Calculated properties

Task: estimate the r2SCAN+rVV10 result for F12RaSb2 (space group C2).
Answer: electron effective mass parallel to the layers 0.84 mₑ, electron effective mass m_n* (density of states) 0.81 mₑ, N_C (300 K) 1.8e+19 per cm³, energy separation between the two lowest conduction bands 0.75 eV, density-of-states mass m_d* for holes 32 mₑ and VB effective density of states at room temperature 4.5e+21 per cm³

Task: estimate the r2SCAN+rVV10 result for In3TeCl7 (space group Cm).
Answer: electron effective mass parallel to the layers 0.41 mₑ, electron effective mass m_n* (density of states) 0.42 mₑ, N_C (300 K) 6.8e+18 per cm³, energy separation between the two lowest conduction bands 0.07 eV, hole effective mass 1.5 mₑ and in-plane hole effective mass m*_h,∥ 1.1 mₑ

Q: What does r2SCAN+rVV10 give for MnSnS4 (space group P2/m)?
A: The electron effective mass parallel to the layers is 0.57 mₑ, the electron effective mass m_n* (density of states) is 0.82 mₑ, the N_C (300 K) is 1.9e+19 per cm³, the gap to the next-higher conduction band in the same spin channel is 0.30 eV, the hole effective mass is 1.0 mₑ and the in-plane hole effective mass m*_h,∥ is 4.6 mₑ.

Q: What does r2SCAN+rVV10 give for C10H8Cl2Cu2N2 (space group P21/c)?
A: The electron effective mass parallel to the layers is 5.5 mₑ, the electron effective mass m_n* (density of states) is 4.4 mₑ, the N_C (300 K) is 2.3e+20 per cm³, the energy separation between the two lowest conduction bands is 0.00 eV, the hole effective mass is 16 mₑ and the in-plane hole effective mass m*_h,∥ is 11 mₑ.

Task: estimate the r2SCAN+rVV10 result for NaHgAlCl4 (space group P21/m).
Answer: electron effective mass parallel to the layers 0.67 mₑ, electron effective mass m_n* (density of states) 0.64 mₑ, N_C (300 K) 1.3e+19 per cm³, energy separation between the two lowest conduction bands 0.62 eV, hole effective mass 3.6 mₑ and in-plane hole effective mass m*_h,∥ 2.5 mₑ

Q: What does r2SCAN+rVV10 give for C5H3CuIN3S (space group P21/c)?
A: The electron effective mass parallel to the layers is 6.7 mₑ, the electron effective mass m_n* (density of states) is 6.9 mₑ, the N_C (300 K) is 4.5e+20 per cm³, the energy separation between the two lowest conduction bands is 0.00 eV, the hole effective mass is 4.7 mₑ and the in-plane hole effective mass m*_h,∥ is 3.1 mₑ.

Q: What does r2SCAN+rVV10 give for CuO4S (space group Pban)?
A: The electron effective mass parallel to the layers is 6.1 mₑ, the electron effective mass m_n* (density of states) is 9.3 mₑ, the N_C (300 K) is 7.1e+20 per cm³, the gap to the next-higher conduction band in the same spin channel is 0.00 eV, the hole effective mass is 5.0 mₑ and the in-plane hole effective mass m*_h,∥ is 3.7 mₑ.

Task: estimate the r2SCAN+rVV10 result for CaSeO4·2H2O (space group C2/c).
Answer: electron effective mass parallel to the layers 0.62 mₑ, electron effective mass m_n* (density of states) 0.62 mₑ, N_C (300 K) 1.2e+19 per cm³, energy separation between the two lowest conduction bands 1.17 eV, hole effective mass 7.9 mₑ and in-plane hole effective mass m*_h,∥ 5.5 mₑ

Task: estimate the r2SCAN+rVV10 result for F3NbO (space group Cmcm).
Answer: electron effective mass parallel to the layers 0.44 mₑ, electron effective mass m_n* (density of states) 1.8 mₑ, N_C (300 K) 6.2e+19 per cm³, energy separation between the two lowest conduction bands 1.19 eV, hole effective mass 1.4 mₑ and in-plane hole effective mass m*_h,∥ 0.95 mₑ

Q: What does r2SCAN+rVV10 give for Br2ClHgK (space group P21/m)?
A: The electron effective mass parallel to the layers is 0.39 mₑ, the electron effective mass m_n* (density of states) is 0.46 mₑ, the N_C (300 K) is 7.8e+18 per cm³, the energy separation between the two lowest conduction bands is 0.54 eV, the hole effective mass is 2.4 mₑ and the in-plane hole effective mass m*_h,∥ is 2.5 mₑ.

Q: What does r2SCAN+rVV10 give for Cr2SeSCl2 (space group Pmm2)?
A: The electron effective mass parallel to the layers is 0.33 mₑ, the electron effective mass m_n* (density of states) is 2.3 mₑ, the N_C (300 K) is 8.9e+19 per cm³, the gap to the next-higher conduction band in the same spin channel is 0.01 eV, the energy offset to the CBM of the other spin channel is 1.19 eV and the hole effective mass is 0.61 mₑ.

Task: estimate the r2SCAN+rVV10 result for C7H7NO6Zn (space group C2/c).
Answer: electron effective mass parallel to the layers 4.7 mₑ, electron effective mass m_n* (density of states) 4.9 mₑ, N_C (300 K) 2.7e+20 per cm³, energy separation between the two lowest conduction bands 0.00 eV, hole effective mass 5.1 mₑ and in-plane hole effective mass m*_h,∥ 5.5 mₑ

Task: estimate the r2SCAN+rVV10 result for beta-CuH4O4P2.
Answer: electron effective mass parallel to the layers 12 mₑ, electron effective mass m_n* (density of states) 17 mₑ, N_C (300 K) 1.8e+21 per cm³, gap to the next-higher conduction band in the same spin channel 0.00 eV, hole effective mass 8.2 mₑ and in-plane hole effective mass m*_h,∥ 5.5 mₑ

Task: estimate the r2SCAN+rVV10 result for FORh (space group Pmmn).
Answer: electron effective mass parallel to the layers 0.30 mₑ, electron effective mass m_n* (density of states) 1.7 mₑ, N_C (300 K) 5.6e+19 per cm³, energy separation between the two lowest conduction bands 0.44 eV, hole effective mass 0.43 mₑ and in-plane hole effective mass m*_h,∥ 0.30 mₑ

Task: estimate the r2SCAN+rVV10 result for AsBO3 (space group P21/c).
Answer: electron effective mass parallel to the layers 1.3 mₑ, electron effective mass m_n* (density of states) 1.2 mₑ, N_C (300 K) 3.3e+19 per cm³, energy separation between the two lowest conduction bands 0.82 eV, hole effective mass 3.7 mₑ and in-plane hole effective mass m*_h,∥ 2.9 mₑ

Task: estimate the r2SCAN+rVV10 result for Cl2O6Te2Zn3 (space group C2/m).
Answer: electron effective mass parallel to the layers 0.80 mₑ, electron effective mass m_n* (density of states) 1.3 mₑ, N_C (300 K) 3.9e+19 per cm³, energy separation between the two lowest conduction bands 0.80 eV, hole effective mass 1.9 mₑ and in-plane hole effective mass m*_h,∥ 1.4 mₑ

Task: estimate the r2SCAN+rVV10 result for Au2GeTe2 (space group P21/c).
Answer: electron effective mass parallel to the layers 0.43 mₑ, electron effective mass m_n* (density of states) 1.5 mₑ, N_C (300 K) 4.5e+19 per cm³, energy separation between the two lowest conduction bands 0.12 eV, hole effective mass 0.40 mₑ and in-plane hole effective mass m*_h,∥ 0.58 mₑ

Task: estimate the r2SCAN+rVV10 result for Cl6InSc (space group C2).
Answer: electron effective mass parallel to the layers 2.1 mₑ, electron effective mass m_n* (density of states) 4.6 mₑ, N_C (300 K) 2.5e+20 per cm³, energy separation between the two lowest conduction bands 0.48 eV, hole effective mass 2.9 mₑ and in-plane hole effective mass m*_h,∥ 5.4 mₑ

Task: estimate the r2SCAN+rVV10 result for NaAuBr4·2H2O (space group Pnma).
Answer: electron effective mass parallel to the layers 1.1 mₑ, electron effective mass m_n* (density of states) 1.7 mₑ, N_C (300 K) 5.4e+19 per cm³, energy separation between the two lowest conduction bands 0.00 eV, hole effective mass 4.0 mₑ and in-plane hole effective mass m*_h,∥ 2.7 mₑ

Q: What does r2SCAN+rVV10 give for Ca2P2S6 (space group C2/m)?
A: The electron effective mass parallel to the layers is 0.52 mₑ, the electron effective mass m_n* (density of states) is 2.1 mₑ, the N_C (300 K) is 7.5e+19 per cm³, the energy separation between the two lowest conduction bands is 0.77 eV, the hole effective mass is 2.6 mₑ and the in-plane hole effective mass m*_h,∥ is 2.3 mₑ.

Task: estimate the r2SCAN+rVV10 result for C2H5IN6PbS (space group P21/c).
Answer: electron effective mass parallel to the layers 2.5 mₑ, electron effective mass m_n* (density of states) 4.0 mₑ, N_C (300 K) 2e+20 per cm³, energy separation between the two lowest conduction bands 0.00 eV, hole effective mass 3.5 mₑ and in-plane hole effective mass m*_h,∥ 2.7 mₑ

Task: estimate the r2SCAN+rVV10 result for FInTe (space group P21/m).
Answer: electron effective mass parallel to the layers 0.36 mₑ, electron effective mass m_n* (density of states) 0.65 mₑ, N_C (300 K) 1.3e+19 per cm³, energy separation between the two lowest conduction bands 0.82 eV, hole effective mass 0.38 mₑ and in-plane hole effective mass m*_h,∥ 0.28 mₑ

Task: estimate the r2SCAN+rVV10 result for C6H5N2NaO6 (space group C2).
Answer: electron effective mass parallel to the layers 13 mₑ, electron effective mass m_n* (density of states) 9.0 mₑ, N_C (300 K) 6.8e+20 per cm³, energy separation between the two lowest conduction bands 0.09 eV, hole effective mass 3.5 mₑ and in-plane hole effective mass m*_h,∥ 2.4 mₑ

Q: What does r2SCAN+rVV10 give for F8In2Mg3 (space group C2/m)?
A: The electron effective mass parallel to the layers is 0.63 mₑ, the electron effective mass m_n* (density of states) is 2.0 mₑ, the N_C (300 K) is 7e+19 per cm³, the energy separation between the two lowest conduction bands is 0.01 eV, the hole effective mass is 1.4 mₑ and the in-plane hole effective mass m*_h,∥ is 1.1 mₑ.

Task: estimate the r2SCAN+U+rVV10 result for F11OV3 (space group Pc).
Answer: electron effective mass parallel to the layers 3.7 mₑ, electron effective mass m_n* (density of states) 7.3 mₑ, N_C (300 K) 4.9e+20 per cm³, gap to the next-higher conduction band in the same spin channel 0.01 eV, hole effective mass 11 mₑ and in-plane hole effective mass m*_h,∥ 7.4 mₑ

Q: What does r2SCAN+rVV10 give for GeO6Pd2 (space group C2/m)?
A: The electron effective mass parallel to the layers is 0.92 mₑ, the electron effective mass m_n* (density of states) is 1.1 mₑ, the N_C (300 K) is 2.9e+19 per cm³, the energy separation between the two lowest conduction bands is 1.15 eV, the hole effective mass is 2.9 mₑ and the in-plane hole effective mass m*_h,∥ is 2.4 mₑ.

Q: What does r2SCAN+rVV10 give for C6H6CdN10O2S (space group P-1)?
A: The electron effective mass parallel to the layers is 5.5 mₑ, the electron effective mass m_n* (density of states) is 7.9 mₑ, the N_C (300 K) is 5.6e+20 per cm³, the energy separation between the two lowest conduction bands is 0.13 eV, the hole effective mass is 10 mₑ and the in-plane hole effective mass m*_h,∥ is 13 mₑ.

Task: estimate the r2SCAN+rVV10 result for C5H3AgO3 (space group P21/c).
Answer: electron effective mass parallel to the layers 2.5 mₑ, electron effective mass m_n* (density of states) 4.8 mₑ, N_C (300 K) 2.6e+20 per cm³, energy separation between the two lowest conduction bands 0.00 eV, hole effective mass 2.7 mₑ and in-plane hole effective mass m*_h,∥ 1.8 mₑ

Task: estimate the r2SCAN+rVV10 result for Br12CaGe5 (space group C2/m).
Answer: electron effective mass parallel to the layers 0.32 mₑ, electron effective mass m_n* (density of states) 1.0 mₑ, N_C (300 K) 2.5e+19 per cm³, energy separation between the two lowest conduction bands 0.64 eV, hole effective mass 2.2 mₑ and in-plane hole effective mass m*_h,∥ 2.0 mₑ

Task: estimate the r2SCAN+rVV10 result for AgBr4Mg (space group P-1).
Answer: electron effective mass parallel to the layers 1.4 mₑ, electron effective mass m_n* (density of states) 3.7 mₑ, N_C (300 K) 1.8e+20 per cm³, gap to the next-higher conduction band in the same spin channel 0.01 eV, hole effective mass 4.0 mₑ and in-plane hole effective mass m*_h,∥ 4.8 mₑ

Q: What does r2SCAN+rVV10 give for C6H12CaO12S2 (space group P-1)?
A: The electron effective mass parallel to the layers is 12 mₑ, the electron effective mass m_n* (density of states) is 6.4 mₑ, the N_C (300 K) is 4e+20 per cm³, the energy separation between the two lowest conduction bands is 0.03 eV, the hole effective mass is 12 mₑ and the in-plane hole effective mass m*_h,∥ is 7.7 mₑ.

Q: What does r2SCAN+rVV10 give for BN (space group Fmm2)?
A: The electron effective mass parallel to the layers is 0.40 mₑ, the electron effective mass m_n* (density of states) is 0.70 mₑ, the N_C (300 K) is 1.5e+19 per cm³, the hole effective mass is 0.93 mₑ, the in-plane hole effective mass m*_h,∥ is 0.74 mₑ and the density-of-states mass m_d* for holes is 1.6 mₑ.